Q: What does a hydrogen-like model (on r2SCAN's band mass) give for Zn on Al's site in InAl3Sb4 (Pmc21) (remark: a hydrogen-like estimate)?
A: The acceptor level position above Ev is 0.03 eV and the deepest defect level measured from the nearest band edge is 0.03 eV.

Task: estimate the r2SCANh result for monoclinic Cu8Cd7PdAl8S24 (#8).
Answer: net spin moment 0.0 μB/atom

Task: estimate the r²SCAN result for TlLu7Ge4O20 (Pc).
Answer: K0 101 GPa

Q: What does r²SCAN give for hexagonal RaSiC3 (#191)?
A: The ρ_calc is 5.61 g cm⁻³, the energy above the convex hull of competing phases is 34 meV per atom, the cohesion energy is 5.95 eV atom⁻¹ and the total DOS at the Fermi energy is 0.35 per eV per atom.